DFT results

[rev-vdW-DF2] bare Mo(110) surface, ordered monolayer of the phosphonic acid C8H19O3P (R-PO(OH)2 → RPO3H* + ½ H2, R = octyl), 4.77 molecules per nm², 1 per cell: number of gauche defects in the tails = 0 per cell, average number of bonds to the surface = 3 per molecule, average adsorbate–substrate bond length d(O–Mo) = 2.27 angstrom
[rev-vdW-DF2] bare Cu(111), ordered monolayer of the alcohol C12H26O (R-OH → RO* + ½ H2, R = dodecyl), 3.64 molecules per nm², 1 per cell: number of gauche defects in the tails = 0 per cell, average number of bonds to the surface = 3 per molecule, average adsorbate–substrate bond length d(O–Cu) = 2.04 angstrom
[rev-vdW-DF2] bare Ta(110) surface, ordered monolayer of the phosphonic acid C8H19O3P (R-PO(OH)2 → RPO3H* + ½ H2, R = octyl), 5.21 molecules per nm², 2 per cell: number of gauche defects in the tails = 0 per cell, average number of bonds to the surface = 2 per molecule, average adsorbate–substrate bond length d(O–Ta) = 2.16 angstrom
[rev-vdW-DF2] bare W(110) surface, ordered monolayer of the carboxylic acid C12H24O2 (R-COOH → RCOO* + ½ H2, R = undecyl), 3.54 molecules per nm², 1 per cell (remark: a carboxylate has bent over, and binds through its carbon too): number of gauche defects in the tails = 0 per cell, average number of bonds to the surface = 6 per molecule, average adsorbate–substrate bond length d(O–W) = 2.19 angstrom, average adsorbate–substrate bond length d(C–W) = 2.46 angstrom
[rev-vdW-DF2] pristine (-111) facet of monoclinic-phase ZrO2, ordered monolayer of the carboxylic acid C11H5F17O2 (R-COOH → RCOO* + H*, R = 1H,1H,2H,2H-perfluorodecyl, H* on a surface anion), 2.25 molecules per nm², 1 per cell: number of gauche defects in the tails = 0 per cell, average number of bonds to the surface = 2 per molecule, average adsorbate–substrate bond length d(O–Zr) = 2.22 angstrom
[rev-vdW-DF2] bare TiN(100), ordered monolayer of the thiol C18H38S (R-SH → RS* + ½ H2, R = octadecyl), 3.2 molecules per nm², 2 per cell: number of gauche defects in the tails = 0 per cell, average number of bonds to the surface = 2 per molecule, average adsorbate–substrate bond length d(S–Ti) = 2.63 angstrom
[rev-vdW-DF2] alpha-phase Al2O3 with a clean exposed (0001) plane, ordered monolayer of the alcohol C8H18O (R-OH → RO* + H*, R = octyl, H* on a surface anion), 3.41 molecules per nm², 2 per cell (remark: protons moved, so the layer isn't quite the equation's product; a surface atom has sunk, which raises the work function, and another form may be as low): number of gauche defects in the tails = 0 per cell, average number of bonds to the surface = 1 per molecule, average adsorbate–substrate bond length d(O–Al) = 1.82 angstrom
[rev-vdW-DF2] bare rutile TiO2(110), ordered monolayer of the thiol C4H10S (R-SH → RS* + H*, R = butyl, H* on a surface anion), 5.23 molecules per nm², 2 per cell (remark: sensitive to the slab's thickness; not every molecule is bonded to the surface; protons moved, so the layer isn't quite the equation's product): number of gauche defects in the tails = 0 per cell, average number of bonds to the surface = 0.5 per molecule, S(molecule)–Ti(surface) bond length = 2.39 angstrom
[rev-vdW-DF2] bare Au(111) surface, ordered monolayer of the carboxylic acid C9H18O2 (R-COOH → RCOO* + ½ H2, R = octyl), 5.49 molecules per nm², 2 per cell (remark: without the herringbone reconstruction): number of gauche defects in the tails = 0 per cell, average number of bonds to the surface = 2 per molecule, average adsorbate–substrate bond length d(O–Au) = 2.23 angstrom
[rev-vdW-DF2] bare Ru(0001) surface, ordered monolayer of the amine C12H27N (R-NH2 → RNH2*, R = dodecyl), 5.29 molecules per nm², 1 per cell: number of gauche defects in the tails = 0 per cell, average number of bonds to the surface = 1 per molecule, N(molecule)–Ru(surface) bond length = 2.22 angstrom
[rev-vdW-DF2] bare Co(0001) surface, ordered monolayer of the alcohol C8H18O (R-OH → RO* + ½ H2, R = octyl), 4.76 molecules per nm², 1 per cell: number of gauche defects in the tails = 0 per cell, average number of bonds to the surface = 3 per molecule, average adsorbate–substrate bond length d(O–Co) = 1.99 angstrom
[rev-vdW-DF2] unfunctionalized Cu2O(111), ordered monolayer of the phosphonic acid C18H39O3P (R-PO(OH)2 → RPO3H* + H*, R = octadecyl, H* on a surface anion), 4.84 molecules per nm², 3 per cell (remark: a non-stoichiometric surface may be more stable; not every molecule is bonded to the surface; protons moved, so the layer isn't quite the equation's product; includes a rearrangement of the surface): number of gauche defects in the tails = 0 per cell, average number of bonds to the surface = 0.67 per molecule, average adsorbate–substrate bond length d(O–Cu) = 1.89 angstrom
[rev-vdW-DF2] pristine (001) facet of monoclinic-phase HfO2, ordered monolayer of the thiol C18H38S (R-SH → RS* + H*, R = octadecyl, H* on a surface anion), 2.53 molecules per nm², 2 per cell (remark: includes a rearrangement of the surface): number of gauche defects in the tails = 0 per cell, average number of bonds to the surface = 1 per molecule, average adsorbate–substrate bond length d(S–Hf) = 2.49 angstrom